* Si (space group Fd-3m), ordered alloy with Be substituting for 1 of 16 Si atoms, electrically neutral F-43m cell of Si<sub>15</sub>Be, shear loading along [11-2] on (111), fully relaxed apart from the imposed shear: RPBE true shear stress (at 36.8% shear strain) 7.07 GPa, true shear stress (at 38.5% shear strain) 6.87 GPa
* Au (space group Fm-3m), pure shear stress on the (001) plane in the [110] direction: DFT (PBEsol) (remark: past the first instability in r2SCAN) true shear stress (at 10.5% shear strain) 2.43 GPa, true shear stress (at 12.2% shear strain) 2.56 GPa, true shear stress (at 14% shear strain) 2.63 GPa, true shear stress (at 15.3% shear strain) 2.64 GPa, true shear stress (at 17.5% shear strain) 2.60 GPa, true shear stress (at 21% shear strain) 2.48 GPa
* MgO (space group Fm-3m), pure shear stress on the (001) plane in the [100] direction: DFT (PBEsol) true shear stress (at 21% shear strain) 26.4 GPa, true shear stress (at 24.5% shear strain) 27.2 GPa, true shear stress (at 26.2% shear strain) 26.8 GPa, true shear stress (at 28% shear strain) 25.7 GPa
* GaAs (space group F-43m), pure shear stress on the (001) plane in the [100] direction: r2SCAN meta-GGA true shear stress (at 35% shear strain) 11.2 GPa